Simulation summary

* Hf2Si2SO7 (space group No. 8): DFT-PBEsol harmonic average of the effective mass of holes over crystal directions 1.506 mₑ
* Sn2GeSiO8 (space group Pm): PBE+D3(BJ) harmonic average of the effective mass of holes over crystal directions 1.771 mₑ